First-principles data

Within r2SCAN meta-GGA, CuTi (P-6m2) (external pressure of 4.5 GPa) is found to have a lattice constant a of 2.653 Å, a lattice constant c of 4.492 Å, a density of 6.755 g/cm³, a mean distance to the nearest neighbour of 2.653 Å, a shortest distance from Ti to its first shell of neighbours of 2.653 Å and a longest distance from Ti to its first shell of neighbours of 2.719 Å. Experimentally, CuTi (amorphous) at ambient pressure has a density of 6.25 g/cm³.
ordered In0.5Ga0.5P0.5As0.5 (Pm) was studied in DFT (PBEsol), where its lattice constant a equals 7.081 Å, its lattice constant b equals 4.065 Å, its lattice constant c equals 7.086 Å, its density equals 5.030 g/cm³, its mean distance to the nearest neighbour equals 2.445 Å and its β of the conventional cell equals 109.9 °.
Within DFT (PBEsol), RhPt (R-3m) is found to have a lattice constant a of 2.726 Å, a lattice constant c of 13.31 Å, a density of 17.33 g/cm³, a mean distance to the nearest neighbour of 2.720 Å, a shortest distance from Rh to its first shell of neighbours of 2.720 Å and a longest distance from Rh to its first shell of neighbours of 2.726 Å.
Within r2SCAN meta-GGA, Ti2TaHfO8 (Pmmm) ((001) in-plane biaxial strain of +1%) is found to have a lattice constant a of 3.107 Å, a lattice constant b of 6.694 Å, a lattice constant c of 6.673 Å, a density of 6.977 g/cm³, a mean distance to the nearest neighbour of 2.008 Å and a shortest distance from Ti to its first shell of neighbours of 2.002 Å.
Within DFT (PBE), 1T-PdTe2 (external pressure of 6 GPa) is found to have a lattice constant a of 4.014 Å, a lattice constant c of 4.960 Å, a density of 8.675 g/cm³, a mean distance to the nearest neighbour of 2.691 Å, a shortest distance from Pd to its first shell of neighbours of 2.691 Å and a longest distance from Pd to its first shell of neighbours of 2.691 Å. In experiments on PdTe2 (Cd(OH)2 (C6) type, P-3m1) at ambient pressure, the density is 8.3 g/cm³ (single crystal, X-ray density). In experiments on PdTe2 (merenskyite, P-3m1) at ambient pressure, a = 4.037, c = 5.132 Å.
MgCd2Zn2O5 (C2/m) was studied in DFT (PBE), where its lattice constant a equals 10.00 Å, its lattice constant b equals 4.552 Å, its lattice constant c equals 7.114 Å, its density equals 6.605 g/cm³, its mean distance to the nearest neighbour equals 2.153 Å and its β of the conventional cell equals 134.4 °.
SrB2VO6 (R-3) was studied in PBE+U, where its lattice constant a equals 4.949 Å and its lattice constant c equals 16.31 Å.
Within DFT (PBEsol), chalcopyrite GaCuSe2 (uniaxial strain ∥ [110]: -0.5%) is found to have a lattice constant a of 5.556 Å, a lattice constant c of 11.11 Å, a density of 5.642 g/cm³, a mean distance to the nearest neighbour of 2.391 Å, a shortest distance from Ga to its first shell of neighbours of 2.431 Å and a longest distance from Ga to its first shell of neighbours of 2.434 Å. In the lab, unstrained GaCuSe2 (chalcopyrite, I-42d) shows a = 5.618, c = 11.01 Å (298 K) and a density of 5.56 g/cm³.